First-principles data

TaZrN3 (space group Pnma), O-on-N substitution (O_N) | the study of a defect (r2SCAN, against HSE06's band edges) | ΔE_f of the defect at midgap under optimal growth conditions for its formation: -0.50 eV | defect formation energy at mid-gap on the lowest-energy site under the most favorable growth conditions: -0.50 eV
TiPtSr2O6 (space group I4/m), interstitial Be atom (Be_i) | the study of a defect (r2SCAN, against HSE06's band edges) | ΔE_f of the defect at midgap under optimal growth conditions for its formation: 3.59 eV | interstitial E_f at E_F = E_g/2 (elemental chemical potential): -1.53 eV
ordered In0.5Al0.5P (space group P-4m2), interstitial Zn atom (Zn_i) | the study of a defect (r2SCAN, against HSE06's band edges) | ΔE_f of the defect at midgap under optimal growth conditions for its formation: 1.91 eV | interstitial E_f at E_F = E_g/2 (elemental chemical potential): 1.91 eV
ZnMgSi2As4 (space group I-4), Fe-on-Si substitution (Fe_Si) | the study of a defect (r2SCAN, against HSE06's band edges) | ΔE_f of the defect at midgap under optimal growth conditions for its formation: 1.09 eV
chalcopyrite CuBSe2, Cd-on-B substitution (Cd_B) | the study of a defect (r2SCAN, against HSE06's band edges) | ΔE_f of the defect at midgap under optimal growth conditions for its formation: 0.76 eV
Mg9Si5 (space group P6_3/m), interstitial H atom (H_i) | the study of a defect (r2SCAN, against HSE06's band edges) | ΔE_f of the defect at midgap under optimal growth conditions for its formation: 1.11 eV
SrCaZn2As3 (space group C2/m), interstitial Cu | the study of a defect (r2SCAN, against HSE06's band edges) | ΔE_f of the defect at midgap under optimal growth conditions for its formation: 1.06 eV | interstitial E_f at E_F = E_g/2 (elemental chemical potential): 0.83 eV
M'-TaLuO4, Mo-on-Ta substitution (Mo_Ta) | the study of a defect (r2SCAN, against HSE06's band edges) | ΔE_f of the defect at midgap under optimal growth conditions for its formation: -0.26 eV